DFT results

VTaC (P3m1) / DFT-r2SCAN (remark: without LO-TO splitting) / highest zone-center phonon frequency 652 cm⁻¹
CsCl-type FeTi / DFT-PBEsol (remark: without LO-TO splitting) / highest zone-center phonon frequency 252 cm⁻¹
Si, under 6 GPa pressure / PET-OMAD-S (machine-learned potential) (remark: without LO-TO splitting) / highest zone-center phonon frequency 538 cm⁻¹ [experiment: Si (diamond, Fd-3m) at ambient pressure: highest zone-centre phonon 15.56 THz (Raman spectroscopy)]
A15 V3Sb / PET-OMAD-S (machine-learned potential) (remark: without LO-TO splitting) / highest zone-center phonon frequency 276 cm⁻¹
VTiC2 (P4/mmm) / PET-OMAD-S (machine-learned potential) (remark: without LO-TO splitting) / highest zone-center phonon frequency 679 cm⁻¹
rock-salt ScSe (Fm-3m) / PET-OMat-S (machine-learned potential) (remark: without LO-TO splitting) / highest zone-center phonon frequency 227 cm⁻¹
WGeSi (P4/nmm) / PET-OMat-S (machine-learned potential) (remark: without LO-TO splitting) / highest zone-center phonon frequency 386 cm⁻¹
MoMgN2 (P63/mmc) / DFT-PBEsol (remark: without LO-TO splitting) / highest zone-center phonon frequency 781 cm⁻¹
hexagonal close-packed Tl, under 1 GPa pressure / DFT-PBEsol (remark: without LO-TO splitting) / highest zone-center phonon frequency 94 cm⁻¹
Ru2P (Fm-3m) / PET-OMAD-S (machine-learned potential) (remark: without LO-TO splitting) / highest zone-center phonon frequency 379 cm⁻¹
beta-BeO / PET-OMAD-S (machine-learned potential) (remark: without LO-TO splitting) / highest zone-center phonon frequency 963 cm⁻¹ [experiment: BeO (bromellite, P63mc): highest zone-centre phonon 1097 cm⁻¹ (Raman)]
InB2P2As (P3m1) / DFT-PBEsol (remark: without LO-TO splitting) / highest zone-center phonon frequency 707 cm⁻¹
Nowotny–Juza MgLiAs, under 5 GPa pressure / DFT-PBEsol (remark: without LO-TO splitting) / highest zone-center phonon frequency 365 cm⁻¹
C (Fd-3m) / MEAM (force field) (remark: without LO-TO splitting) / highest zone-center phonon frequency 740 cm⁻¹ [experiment: highest zone-centre phonon 1332 cm⁻¹ (diamond, single crystal, Raman)]
HfTiCN (P4/mmm) / DFT-PBEsol (remark: without LO-TO splitting) / highest zone-center phonon frequency 643 cm⁻¹
AlB2-type TaB2 / DFT-PBEsol (remark: without LO-TO splitting) / highest zone-center phonon frequency 823 cm⁻¹
NaCl-type LaTe / DFT-PBEsol (remark: without LO-TO splitting) / highest zone-center phonon frequency 156 cm⁻¹
Hg2SeTe (P-4m2) / DFT-PBEsol (remark: without LO-TO splitting) / highest zone-center phonon frequency 149 cm⁻¹
InScN2 (P4/mmm), under 3 GPa pressure / DFT-PBEsol (remark: without LO-TO splitting) / highest zone-center phonon frequency 520 cm⁻¹
Pd2CaP2 (I4/mmm) / PET-OMAD-S (machine-learned potential) (remark: without LO-TO splitting) / highest zone-center phonon frequency 451 cm⁻¹
CsCl-type MgAu / PET-OMAD-S (machine-learned potential) (remark: without LO-TO splitting) / highest zone-center phonon frequency 205 cm⁻¹
tetragonal PdO, under 10 GPa pressure / DFT-PBE (remark: without LO-TO splitting) / highest zone-center phonon frequency 602 cm⁻¹ [experiment: PdO (P42/mmc) at ambient pressure: highest zone-centre phonon 651 cm⁻¹ (B1g, highest of Raman-active modes only, Raman scattering)]
Al2CuRh (P4/mmm) / DFT-PBEsol (remark: without LO-TO splitting) / highest zone-center phonon frequency 371 cm⁻¹
LiSrP (P63/mmc) / PET-OMAD-S (machine-learned potential) (remark: without LO-TO splitting) / highest zone-center phonon frequency 411 cm⁻¹
ZnSiN2 (R3m) / SevenNet-l3i5+D3(BJ) (machine-learned potential) (remark: without LO-TO splitting) / highest zone-center phonon frequency 1046 cm⁻¹
CuIrW2 (Pmm2) / DFT-PBEsol (remark: without LO-TO splitting) / highest zone-center phonon frequency 230 cm⁻¹
CSi3 (R3m) / DFT-PBEsol (remark: without LO-TO splitting) / highest zone-center phonon frequency 706 cm⁻¹
Cu2TaTi (P-6m2) / DFT-PBEsol (remark: without LO-TO splitting) / highest zone-center phonon frequency 245 cm⁻¹
CoCuAl2 (Fm-3m) / PET-OMAD-S (machine-learned potential) (remark: without LO-TO splitting) / highest zone-center phonon frequency 325 cm⁻¹
rock-salt SnTe / DFT-PBEsol (remark: without LO-TO splitting) / highest zone-center phonon frequency 35 cm⁻¹ [experiment: zone-centre TO phonon 3.2 meV (rock salt, 4 K)]
matlockite-type BaFCl, under 6 GPa pressure / PET-OMAD-S (machine-learned potential) (remark: without LO-TO splitting) / highest zone-center phonon frequency 314 cm⁻¹
rutile ZnF2, under 16 GPa pressure / DFT-PBEsol (remark: without LO-TO splitting) / highest zone-center phonon frequency 609 cm⁻¹ [experiment: ZnF2 (rutile, P42/mnm) at ambient pressure: highest zone-centre phonon 522 cm⁻¹ (single crystal, B2g, Raman)]